Calculated properties

crystal; case; method; result
intermediate in the aqueous oxidation of the Si-H bond of SiH3-H by HO2⁻; "3 further explicit waters, etchant at 1 mol/L, multistep oxidation; at this point: adduct"; B3LYP-D4/C-PCM; "Si-H distance (bond to the leaving group) 1.497 Å; Si-O distance (new bond) 2.000 Å; angle between the new bond and the bond to the leaving group 86 degrees"
the first intermediate in the aqueous cleavage of the Si-H bond of Si(OH)2F-H by F⁻; "3 further explicit waters, etchant at 1 mol/L, associative path; at this point: adduct"; B3LYP-D4/C-PCM; Si-H distance (bond to the leaving group) 1.479 Å